formula  system  functional  electrons lost by Bi according to Bader charge analysis [e]  Hirshfeld spin moment of Bi [μB]  total magnetisation [μB]  distance of closest approach between Bi and Mo atoms [Å]
one Bi atom on free-standing monolayer 1H-MoS2 with a vacancy of one Mo and all its six S neighbours  where it lands  r²SCAN+rVV10  -0.34  0.03  1  2.99